{"formula": "cesium lanthanum indium iodide CsLaIn2I6", "sg": "R3", "xc": "rev-vdW-DF2", "remark": "doubtful: it includes the strain energy of another functional's geometry", "heat of formation [eV/atom]": -1.36}
{"formula": "chalcopyrite MgSiAs2", "sg": "I-42d", "xc": "r²SCAN", "heat of formation [eV/atom]": -0.42}
{"formula": "Ir7Cd intermetallic", "sg": "Fm-3m", "xc": "HSE06", "heat of formation [eV/atom]": 0.11}
{"formula": "scandium silver selenide ScAgSe2", "sg": "P-421m", "xc": "LDA", "heat of formation [eV/atom]": -1.10}